Task: estimate the HSE06 with spin-orbit coupling where it matters, over all directions result for beta-K2SO4-type Ba2SiO4.
Answer: average electron effective mass 0.73 m_0

Task: estimate the HSE06 with r2SCAN's spin-orbit shift result for a bilayer with molybdenum trioxide on top of molybdenum ditelluride (remark: unreliable, as it has next to no gap).
Answer: theoretical bandgap of MoTe2 1.37 eV and theoretical bandgap of MoO3 3.04 eV

Q: What does r2SCAN with hybrid band edges give for an a-Ta2O5/4H-SiC stack (remark: a learned potential made the glass; this method failed a lab check: barrier for electrons)?
A: The conduction band offset (Ta2O5 minus 4H-SiC) is 0.463 eV.

Q: What does r2SCAN+rVV10 give for the tantalum(110)–strontium hafnate (001) interface (remark: this method failed a lab check: a work of adhesion's change between two substrates)?
A: The ideal work of separation is 2.17 J/m², the work of adhesion Wad (at most 2γ_metal) is 2.17 J/m² and the wetting angle is 104 deg.

Q: What does r2SCAN+rVV10 give for YNiSb(110) deposited on AlInP2(112) [zincblende (110)]?
A: The ideal work of separation is 1.50 J/m², the shortest distance across the interface is 2.29 Å and the interfacial dipole energy is -0.957 eV.

Q: What does r2SCAN+rVV10 give for Mn2Au(110) deposited on indium disilicate (010)?
A: The shortest distance across the interface is 2.01 Å and the interfacial dipole energy is 0.429 eV.

Task: estimate the r2SCAN+rVV10 with HSE06 band edges result for the trinickel phosphide (100)/bismuth oxychloride (001) interface (remark: this method failed a lab check: a barrier's change between two metals on one substrate).
Answer: n-type Schottky barrier -0.314 eV and p-type Schottky barrier 3.68 eV

Task: estimate the r2SCAN+rVV10 with HSE06 band edges result for a bilayer with tin diselenide on top of molybdenum ditelluride (remark: unreliable, as it has next to no gap).
Answer: CBO (SnSe2 − MoTe2) -1.15 eV

Task: estimate the r2SCAN+rVV10 result for aluminum phosphide (110) deposited on germanium monosulfide (100).
Answer: ideal work of separation 0.424 J/m², shortest distance across the interface 2.37 Å and interfacial dipole energy 0.748 eV

Q: What does r2SCAN+rVV10 give for I-4 Cu2ZnSnSe4(100) on F-43m GaAs(100)?
A: The shortest distance across the interface is 2.34 Å.

Q: What does HSE06+SOC give for the junction between AlAsSb (31.25% Sb) and AlGaAs (12.5% Al), (001) orientation, at the in-plane lattice constant of In0.6875Ga0.3125P?
A: The CBO (Al0.125Ga0.875As − AlAs0.6875Sb0.3125) is -0.204 eV, the VBO (AlAs0.6875Sb0.3125 − Al0.125Ga0.875As) is -0.0539 eV, the theoretical bandgap of AlAs0.6875Sb0.3125 is 1.47 eV and the theoretical bandgap of Al0.125Ga0.875As is 1.22 eV.

Q: What does r2SCAN+rVV10 with HSE06 band edges give for the bismuth telluride (0001)/ferric oxide (0001) heterointerface?
A: The VBO (Bi2Te3 − Fe2O3) is 0.697 eV and the CBO (Bi2Te3 − Fe2O3) is -2.48 eV.

Q: What does r²SCAN give for MoSi2 on InAs(001)?
A: The interfacial energy is 1.99 J/m².

Task: estimate the a dielectric-dependent hybrid+SOC result for the junction between KTa0.5Nb0.5O3 and Y0.5Bi0.5Al0.25Sc0.75O3, (001) orientation, at the in-plane lattice constant of GdScO3 (remark: this method failed a lab check: barrier for electrons).
Answer: CBO (Y0.5Bi0.5Al0.25Sc0.75O3 − KTa0.5Nb0.5O3) 1.76 eV

Task: estimate the r2SCAN+rVV10 result for MgCl2 on GeSe.
Answer: binding energy per unit area 11.7 meV/Å², interlayer separation 3.49 Å and interface dipole potential step -0.137 eV

Task: estimate the r2SCAN+rVV10 with HSE06 band edges result for the ferroelectric orthorhombic hafnium oxide (110)/barium magnesium fluoride (010) heterointerface.
Answer: VBO (HfO2 − BaMgF4) 3.53 eV and CBO (HfO2 − BaMgF4) 0.108 eV